CHGNet 0.3.0 (machine-learned potential) gives rock-salt zinc sulfide (Fm-3m, No. 225) (initial space group R-3m) an energy relative to wurtzite of 296.9 meV/atom.